First-principles data

crystal  symmetry  case  method  result
ordered Cr₃Sn₀.₅Si₀.₅  R3̄, No. 148  -  DFT (r2SCAN)  electronic density of states near the Fermi level (within about 0.4 eV) 0.794 states/eV per atom
S₂Ta  R3̄m, No. 166  -3% strain along [112̄0], no Poisson relaxation  r²SCAN+D3(BJ)  mean nearest-neighbour (NN) spacing 2.451 Å; d_min(S–first shell) 2.451 Å; d_max from S to its first coordination shell 2.462 Å